Computed values

α-phase Ga₂O₃ (space group R-3c) with 6.25% of the Ga atoms replaced by Hf (2.6×10²¹ cm⁻³), periodically doped with neutral impurities, r2SCAN cell parameters from before doping, excluding SOC / r2SCAN (remark: not checked against measurements) / Fermi energy above the conduction band edge for jellium doping of the pure host to the same electron density: 1.813 eV
ZnSe:Br (F-43m, N_Br = 6.9×10²⁰ cm⁻³, 3.12% of Se sites), periodically doped with neutral impurities, r2SCAN cell parameters from before doping, excluding SOC / r2SCAN (remark: not checked against measurements; the sampled k-points may miss some valleys) / Fermi energy measured from the bottom of the conduction band: 1.148 eV